Task: estimate the RPBE result for a Si dangling bond (backed by two Si and one Ge, a centre of the Pb family) near the interface of SiO2 on Si0.75Ge0.25(001) strained to Si (0.9 Å into the Si0.75Ge0.25 from interface 1, total charge 0, reaction: Si• + H2O → Si-OH + H) (remark: one path at one site in one model; the released atom ends up bonded, not free; not checked against measurements).
Answer: Ea (forward) 0.97 eV

Q: What does r2SCAN meta-GGA give for interstitial B (B_i) in fcc Ir (in the lowest-lying minimum on its diffusion path) (remark: the same calculation in PBEsol missed its lab check)?
A: The isotropic elastic dipole (positive for lattice expansion) is 20.4 eV.

Task: estimate the scalar-relativistic r2SCAN result for the isolated neutral P–Au diatomic system (lowest state identified, spin-unrestricted SCF).
Answer: total spin squared ⟨S²⟩ at an interatomic distance of 0.6 Å 0.00, total spin squared ⟨S²⟩ at an interatomic distance of 0.7 Å 0.00, total spin squared ⟨S²⟩ at an interatomic distance of 0.8 Å 0.00, total spin squared ⟨S²⟩ at an interatomic distance of 0.9 Å 2.01, total spin squared ⟨S²⟩ at an interatomic distance of 1 Å 2.01 and total spin squared ⟨S²⟩ at an interatomic distance of 1.1 Å 2.01

Task: estimate the r2SCAN meta-GGA result for N on O's site in amorphous Ga-Zn oxide (Ga:Zn = 1:2) (charge -1, as a nitride ion, with N bonded to Ga at 1.85 Å, Ga at 1.86 Å, Zn at 1.89 Å) (remark: a learned potential made the glass).
Answer: largest harmonic vibrational wavenumber with only the defect atoms free to move 748 1/cm and Bader effective charge of that N -1.57 e